Computed values

With LAK ΔSCF on r²SCAN geometries, we obtain for an In atom (with a share of the trapped electrons; neighbours O at 2.10, 2.24, 2.26 and 2.38 Å; nearest metal In at 2.95 Å; 2.73 Å from the defect) at an O vacancy holding one H (charge -1; as H on metal; the missing O was bonded to 2 In and 1 Ga; nearest metals Ga at 1.6 Å, In at 2.1 Å, In at 2.7 Å, Ga at 3.5 Å and Ga at 3.6 Å) in amorphous InGaZnO<sub>4</sub> cooled from the melt at 270 K/ps (remark: not checked against measurements; a learned potential made the glass; it may ionize in a larger cell; metals trap two of the electrons, and in HSE06 such forms are almost never as stable as charge +1; without the cell's charged background, about 0.2 eV higher per unit of positive charge) a core-level In 3d binding-energy shift (relative to its element's mean in the defect-free film) of -0.47 eV.